Calculated properties

gas-phase reaction Al(CH₃)(NH₂)₂ + NH₃ → Al(NH₂)₃ + CH₄; ωB97X-D3(BJ); Al-N distance (new bond in the first product): 1.77 Å; Al-N Mayer bond order (new bond in the first product): 1.17; Hirshfeld charge on the Al in the first product: 0.60 e; H-C distance (new bond in the second product): 1.10 Å; H-C Mayer bond order (new bond in the second product): 1.00